Simulation summary

Formula, Space group, Method, Bipolar splitting [eV]
LiMnCrF6, P-31c, DFT (r2SCAN), 0.62
Li2Mn3S4, I-42m, DFT (r2SCAN), 0.00
Na2CuCoF6, P-1, DFT (r2SCAN), 0.00